{"compound": "RhAl", "space_group": "Pm3̄m, #221", "system": "nickel on a rhodium site at an antiphase domain boundary lying on (110), shift vector 1/2[11̄1], laterally offset from the ideal fault structure", "method": "r²SCAN", "Q_Bader(Ni), site nearest the fault plane [e]": -1.21, "distance between nickel and its closest atom, for Ni on the site nearest the fault plane [Å]": 2.505, "Bader charge of Ni far from the fault [e]": -1.24, "nearest-neighbor distance of Ni far from the fault [Å]": 2.55, "defect relaxation volume away from the fault, in the bulk-like region [Å³]": -2.2}
{"compound": "atomic carbon on the cobalt/silicon-terminated (100) face of CoSi precovered with silicon at 12.8 atoms/nm²", "system": "slab cell with a surface area of 1.17 nm²", "method": "rev-vdW-DF2", "remark": "this method missed its lab check on clean surfaces; the surface itself rearranges", "ΔE_form (ref. CH₄(g) and H₂(g)) [eV]": 2.21, "adsorption energy difference from the bare surface (positive if weaker) [eV]": -0.35}
{"compound": "a-SiO₂ with 1.4 free OH/nm²", "system": "top Si atom (originally bonded to 4 O) carrying 1 tfac (the surface has 1 H on its O atoms; tfac = trifluoroacetylacetonate), 1.45 nm² slab cell", "method": "r2SCAN+rVV10", "remark": "one patch of a glass that a learned potential made; the site is in a strained three-membered ring; the surface is metastable, as it has a lower form", "net Bader charge on the Si atom [e]": 3.35, "net Bader charge of all ligands [e]": -0.83, "outward atomic displacement of Si [Å]": -0.31, "shortest bond length between the Si atom and the surface [Å]": 1.60, "remaining surface coordination of the Si atom, ligands excluded": 2}
{"compound": "gaseous Fe(dmbd)(CO)", "system": "name: carbonyl(2,3-dimethylbutadiene)iron", "method": "ωB97M-V//ωB97X-D3(BJ)", "remark": "not checked against measurements; spin-contaminated; a ground state's spin is unsure", "EA_adiab [eV]": 0.80}
{"compound": "elementary step Mo(N(CH₃)₂)4* → Mo(CH₃NCH₂)(N(CH₃)₂)3* + H* on the Si-covered Mo(110) surface (14.3 Si atoms nm⁻²)", "system": "slab cell with a surface area of 1.75 nm²", "method": "optB88-vdW//rev-vdW-DF2", "remark": "the same calculation in rev-vdW-DF2 missed its lab check on clean surfaces' barriers; it binds differently on the clean surface; the clean surface's cell may differ in width", "transition-state destabilisation relative to the clean surface, both energies referenced to the gas (positive = less stable) [eV]": 2.69}
{"compound": "gaseous SiF3(StBu)", "system": "name: (tert-butanethiolato)trifluorosilane", "method": "binary-encounter-Bethe (BEB) theory on Hartree-Fock orbitals with an ωB97M-V threshold", "remark": "not checked against measurements", "electron-impact total ionization cross section (TICS) at 10 eV [Å²]": 0.0288, "electron-impact total ionization cross section (TICS) at 12 eV [Å²]": 0.372, "electron-impact total ionization cross section (TICS) at 15 eV [Å²]": 1.42, "electron-impact total ionization cross section (TICS) at 20 eV [Å²]": 4.49, "electron-impact total ionization cross section (TICS) at 30 eV [Å²]": 10.3, "electron-impact total ionization cross section (TICS) at 50 eV [Å²]": 15.8}
{"compound": "amorphous HfO₂ with 6.7×10¹⁴ OH/cm²", "system": "reaction O-H* + Hf(NMe2)4 → O-Hf(NMe2)3* + HNMe2 (Hf(NMe2)4 = tetrakis(dimethylamido)hafnium) at a full inhibitor layer of ethanethiol (bound by EtSH + OH* → C2H5S* + H2O; 3.3 per nm²), less one molecule per cell,, in-plane cell area 1.19 nm²", "method": "r2SCAN+rVV10", "remark": "not checked against measurements; one patch of a glass that a learned potential made", "reaction energy from the separated reactants to the adsorbed products [eV]": -1.85}
{"compound": "COOH* dissociation into CO₂* and H* on the Si-terminated C49-TiSi₂(021) surface (a < c < b)", "method": "harmonic transition-state theory on rev-vdW-DF2", "remark": "this method missed its lab check on barriers", "200 °C forward rate constant, log10(k/s⁻¹)": 6.8, "300 °C forward rate constant, log10(k/s⁻¹)": 7.8, "400 °C forward rate constant, log10(k/s⁻¹)": 8.5, "log10 of the reverse rate constant in s⁻¹ at 300 °C, per site at unit coverages": 5.3}
{"compound": "non-crystalline In–Ga–Zn oxide with [In]:[Ga]:[Zn] = 10:1:1", "system": "O atom (bonded to 4 In; 2.65 Å from the defect) at an O vacancy holding two H (charge 0; as two H on metals; the missing O was bonded to 4 In; nearest metals In at 2.1 Å, In at 2.2 Å, In at 2.3 Å, In at 2.3 Å and In at 3.4 Å)", "method": "LAK on r2SCAN geometries", "remark": "such values missed their lab check; a learned potential made the glass", "¹⁷O quadrupole coupling C_Q (eQV_zz/h) [MHz]": -1.48}
{"compound": "a (111) superlattice of perovskite SrTiO3 and SrHfO3", "system": "1 and 1 cation planes in turn, stress-free, space group P21/c", "method": "HSE06 on r2SCAN+rVV10 geometries", "remark": "not checked against measurements", "computed band gap Eg [eV]": 4.39}
{"compound": "amorphous In-Ga-Zn oxide (In:Ga:Zn = 2:1:1)", "system": "O atom (bonded to 2 Ga and 2 Zn; 3.26 Å from the defect) at interstitial H (charge -1; as a hydroxyl; nearest metals Zn at 2.4 Å, Zn at 2.5 Å, In at 2.6 Å, In at 2.8 Å and In at 3.0 Å)", "method": "HSE06 on r2SCAN geometries", "remark": "such values missed their lab check; a learned potential made the glass; metals trap two of the electrons, and in HSE06 such forms are almost never as stable as charge +1", "¹⁷O quadrupole coupling C_Q (eQV_zz/h) [MHz]": 2.07}
{"compound": "clean (101̄0) surface of GaN", "system": "surface Ga atom (bonded to 3 N, and to F of the adsorbate; level with the adsorbate-free surface's top heavy atom) beside reacted HF (split into F (on Ga) and H (on N)), 1.01 nm⁻² coverage", "method": "r2SCAN ΔSCF on r2SCAN+rVV10 geometries", "remark": "its lab check passed, but had no case like this; other products may be lower", "XPS chemical shift of Ga 2p3/2 from the substrate component [eV]": 0.40, "Ga 2p3/2 BE shift from the substrate line (initial-state part only) [eV]": -0.17, "final-state (screening) contribution to the Ga 2p3/2 binding energy shift from the substrate line [eV]": 0.57}
{"compound": "gaseous N2", "system": "10 Pa diluted in 100 Pa N₂", "method": "unimolecular rate theory on ωB97M-V//PBE0-D3(BJ)", "remark": "this method missed its lab check on main-group rates; unsure, as CCSD(T) disagrees", "log10 of an upper bound on the summed rates of all one-step unimolecular decomposition channels in s⁻¹ at 100 °C": -126.0, "log10 of an upper bound on the summed rates of all one-step unimolecular decomposition channels in s⁻¹ at 200 °C": -98.0, "log10 of an upper bound on the summed rates of all one-step unimolecular decomposition channels in s⁻¹ at 300 °C": -79.8, "log10 of an upper bound on the summed rates of all one-step unimolecular decomposition channels in s⁻¹ at 400 °C": -67.0}
{"compound": "non-crystalline In–Ga–Zn oxide with [In]:[Ga]:[Zn] = 5:1:3", "system": "In atom (bonded to 5 O; to 6 O without the defect; 2.44 Å from the defect) at an O vacancy (charge +2; the missing O was bonded to 4 In; nearest metals In at 2.2 Å, In at 2.4 Å, In at 2.4 Å, In at 2.4 Å and Zn at 3.6 Å)", "method": "HSE06 on r2SCAN geometries", "remark": "such values missed their lab check, which had only other elements; a learned potential made the glass", "¹¹⁵In quadrupole coupling C_Q (eQV_zz/h) [MHz]": -175}
{"compound": "gaseous ScCl2(NCO)", "system": "name: dichloro(isocyanato)scandium", "method": "binary-encounter-Bethe (BEB) theory on Hartree-Fock orbitals with an ωB97M-V threshold", "remark": "not checked against measurements; Hartree-Fock's electronic state may differ from DFT's", "electron-impact total ionization cross section (TICS) at 12 eV [Å²]": 0.0757, "electron-impact total ionization cross section (TICS) at 15 eV [Å²]": 1.29, "electron-impact total ionization cross section (TICS) at 20 eV [Å²]": 4.21, "electron-impact total ionization cross section (TICS) at 30 eV [Å²]": 8.38, "electron-impact total ionization cross section (TICS) at 50 eV [Å²]": 11.9, "electron-impact total ionization cross section (TICS) at 70 eV [Å²]": 12.9}
{"compound": "(415̄4) twin boundary in hexagonal close-packed ruthenium", "method": "r2SCAN + Landauer transport", "remark": "this method missed its lab check", "RA product [fΩ m²]": 0.624, "electron reflection coefficient R (mean) [%]": 50.1, "Landauer conductance per unit area [×10¹⁵ S/m²]": 0.8030}